- SiH₂Cl on Si-terminated tetragonal WSi₂(112) with 16.9 preadsorbed F atoms per nm², 1.24 nm² cell: rev-vdW-DF2 (remark: the surface itself rearranges; the layer rearranges into a lower form than its reference; the layer has a lower arrangement that the search missed; may include a further rebuilding of the surface) shortest silicon-silicon bond from adsorbate to surface 2.38 angstrom, d_max(Si-H) within the adsorbate 1.49 angstrom, Si–Cl bond distance in the adsorbate 2.06 angstrom